DFT results

Crystal  Symmetry  Case  Method  Result
Ag3P11  Cm  -4.5% biaxial strain in the (001) plane, other dimensions held  r2SCAN meta-GGA  orientationally averaged effective hole mass (harmonic average) 0.308 m_0; E_strain 45.42 meV/atom; average in-plane normal stress (+ tensile, − compressive) -8.640 GPa
S4Se2Sn2Ti  Cm, #8  same cell size and shape as ZrSn2S4Se2  HSE06+D3  mean NN distance 2.527 Å; mean distance between the titanium site and the 6 closest atoms 2.500 Å
Zr2TiCo3Cu6  Fmmm  +1.6% biaxial strain in the (001) plane  r²SCAN+rVV10  average volume per atom 13 A^3/atom
Cu3FrS2  P-3m1, #164  -  HSE06 hybrid DFT  electron band mass 0.46 m_0